Calculated properties

* bare RuAl(110) surface, surface Al atom (bonded to 8 Ru and 6 Al; 2.1 Å below the surface's top heavy atom; one of 8 alike): r²SCAN+rVV10 shortest bond length Al-Ru 2.56 Å, longest bond length Al-Ru 2.58 Å, shortest bond length Al-Al 2.96 Å, longest bond length Al-Al 2.98 Å